crystal  symmetry  case  functional  mean atomic volume [Å³ per atom]
SnPbGe2Si8  P1  +1.2% biaxial strain in the (010) plane  HSE  23